r2SCAN+rVV10 run on Zr₅C₂N₃ (#139), neutral nitrogen vacancy (VN) (site 1 of 2), 50-atom cell, μi = μi(pure element) finished: E_form = 3.79 eV
WC run on TlCdBr3 (Pnma), (001) surface, 7.6 Å film (remark: doubtful: it includes the strain energy of another functional's geometry) finished: specific surface energy = 0.13 J m-2
r2SCAN+D3(BJ) run on AgPd₅ (#123), neutral palladium vacancy (VPd) (site 3 of 3), Pd-rich environment, 54 atoms per supercell (remark: doubtful: it includes the strain energy of another functional's geometry) finished: E_form = 1.60 eV
MS-B86bl run on AuAgCs₈Br₆ (#71) (remark: doubtful: it includes the strain energy of another functional's geometry) finished: mixing energy relative to Cs₄AuBr₃ and Cs₄AgBr₃ in the Cmmm structure = 0.282 meV atom⁻¹
PBEsol+DMFT run on D022 VPd3 (I4/mmm) (remark: not the ground state) finished: largest paramagnetic-state d-shell local moment at long times = 0.935 μB, largest instantaneous d-shell moment m_inst = 2.151 μB, quasiparticle mass enhancement factor m*/mb = 1.714
DFT (r2SCAN) run on V₂Zr₃Ge₃ (#193), neutral vanadium vacancy (Vac_V), 32-atom cell, μi = μi(pure element) finished: E_form = 2.21 eV
r2SCAN+rVV10 run on CrInFBr₂ (#123), neutral indium-on-chromium antisite (InCr), supercell size: 30 atoms finished: density of states within about 0.4 eV of the Fermi energy = 0.131 states/eV per atom, net spin magnetic moment per cell = 19.03 μB, highest spin magnetic moment among all atomic sites = 3.189 μB
optB88-vdW run on Sn2AsTe (P-3m1), neutral Sn vacancy (next to 6 Te), 36-atom cell finished: density of states within about 0.4 eV of the Fermi energy = 0.457 states/eV per atom
HSE12 run on MoZr₂HfC₄ (010) surface (#12), 4.8 Å thick film finished: theoretical band gap Eg = 0.00 eV
DFT (r2SCAN) run on Sn₃Cu₈Sc (#156), neutral copper vacancy (VCu) (site 3 of 4), supercell size: 36 atoms finished: average nearest-neighbor outward relaxation at the defect site = -0.036 angstrom, largest atomic shift in the host crystal = 0.129 angstrom
r2SCAN+SOC run on Cs2PoCl2Br4 (I4/mmm), (101) surface, 12.5 Å film (remark: doubtful: it includes the strain energy of another functional's geometry) finished: specific surface energy = 0.07 J m-2
HSE12s run on IrRuCaSi₂ (100) surface (#119), 4.1 Å thick film finished: theoretical band gap Eg = 0.00 eV
DFT-PBEsol run on GaPd₂Ca₂ (010) surface (#15), 11.3 Å thick film finished: specific surface energy = 1.10 J m-2
hybrid DFT (HSE06) run on Sc6PdSi2 (P31m), Ge substituting for Si, 1 in 6 (remark: doubtful: the cells may differ in a second way, such as a distortion that only some of them made, so their differences needn't come from the stated change) finished: substitution energy = -0.44 eV
hybrid DFT (HSE06) run on Ag₂TeI₄ (101) surface (#87), 11.0 Å thick film finished: theoretical minimum direct band gap = 2.536 eV
hybrid DFT (HSE06) run on Cu₂CeLa₃O₈ (#38) finished: highest spin magnetic moment among all atomic sites = 0.042 μB
DFT-PBEsol run on LaZnAsN (P63mc), (11-20) surface, 10.0 Å film finished: work function φ = 4.14 eV
mBEEF run on barium tungstate (#15) finished: theoretical largest gap near EF = 5.234 eV, theoretical energy gap between occupied and unoccupied states = 5.234 eV
DFT (LDA) run on ZnAgAu₂ (112̄0) surface (#166), 4.3 Å thick film finished: work function φ = 4.52 eV
PET-OMAD-S (machine-learned potential) run on RbIrTe2 (R-3m) finished: single-crystal elastic constant C44 = 16.52 GPa, Voigt-Reuss-Hill Poisson ratio ν_VRH = 0.306, isotropic aggregate VP = 3.142 km/s, polycrystalline transverse sound velocity = 1.660 km/s, Debye temperature from elastic constants = 180.4 K
DFT (LDA) run on Y2Co3Rh (R-3m) (remark: not the ground state; doubtful) finished: average volume per atom = 14.5 A^3/atom
r2SCAN+rVV10 run on ordered HfSb₀.₂₅As₀.₅P₀.₂₅ (112̄0) surface (#187), 7.5 Å thick film finished: density of states within about 0.2 eV of the Fermi energy = 0.529 states/eV per atom
DFT (r2SCAN) run on ordered ZnSnP₀.₅Sb₁.₅ (#5), zinc-site copper (CuZn), 1-in-8 replacement finished: substitution energy = 0.65 eV
mTASK run on Al₅AuIrLa (100) surface (#44), 10.3 Å thick film finished: work function φ = 4.01 eV
hybrid DFT (HSE06) run on ordered In₀.₇₅Al₀.₂₅P₀.₈₇₅Sb₀.₁₂₅ (#160), neutral phosphorus-on-indium antisite (PIn) (site 4 of 6), 48-atom cell, μi = μi(pure element) (remark: doubtful: it includes the strain energy of another functional's geometry) finished: E_form = 1.07 eV
PBEsol+DMFT run on CdI2-type silicon disulfide, silicon-site niobium (NbSi), 6.25% Nb-doped finished: largest paramagnetic-state d-shell local moment at long times = 0.735 μB, largest instantaneous d-shell moment m_inst = 1.681 μB
AM05 run on Rh₄UYB₄C₂ (#65) (remark: doubtful: it includes the strain energy of another functional's geometry) finished: formation energy = -0.51 eV/atom
DFT (r2SCAN) run on Ga₂Al₃NP₄ (#1) finished: mixing energy relative to Al₅NP₄ and Ga₅NP₄ in the I4̄ structure = -22.31 meV atom⁻¹
hybrid DFT (HSE06) run on wurtz-stannite HgCu₂SiS₄, silicon-site tin (SnSi), 1-in-4 replacement finished: substitution energy = 1.13 eV
DFT-PBEsol run on Ca₃SiO₄Br₂ (#2) finished: formation energy = -2.88 eV/atom
r2SCAN+D3(BJ) run on Sn₂PSe₂ (#12) finished: average volume per atom = 24.3 A^3/atom
vdW-DF2 run on Y4ScSe7 (Cm), neutral Sc-on-Y antisite (site 3 of 4), 36-atom cell, from the pure elements (remark: doubtful: it includes the strain energy of another functional's geometry) finished: E_form = 0.73 eV